PBEsol gives a (110)-oriented film of indium monophosphide (about 8 Å thick) a lattice constant a of 4.153 Å, a lattice constant b of 5.874 Å, a mean distance to the nearest neighbour of 2.522 Å and a height between the outermost atoms of 6.736 Å. PBE predicts that a trigonal Ir₂Ni(0001) slab (P3̄m1, #164) (19.2 Å film) has a net magnetic moment of 0.09 μB/atom. HSE06@PBE predicts that a two-dimensional crystal of 1T-hafnium(IV) sulfide (2 layers) has a theoretical smallest direct gap of 3.060 eV. MS2 predicts that the (110) surface of W5Mo2 (C2/m) (12.9 Å film) (remark: doubtful: it includes the strain energy of another functional's geometry) has a surface energy of 3.84 J/m2. PET-OMat-S+D3(BJ) (machine-learned potential) gives a tetragonal Hf₄CP₄(100) slab (I4/mmm, #139) (9.1 Å film) a surface energy of 0.97 J/m2. PBE+D3(BJ) predicts that the neutral Cl vacancy (V_Cl) in CdI2-type anhydrous magnesium chloride (27-atom cell) has a net spin moment of the cell of 1 μB and a largest spin moment on one atom of 0.042 μB. PBE+D3(BJ) gives 1T-tantalum disulphide a formation energy of -1.15 eV/atom. Experiment gives TaS2 (hexagonal) a formation enthalpy of -354 kJ/mol (298 K). PET-OMAD-S (machine-learned potential) gives a substitutional Al dopant (Al_Si) in elemental silicon-III (1 in 32) a substitution energy of 0.44 eV.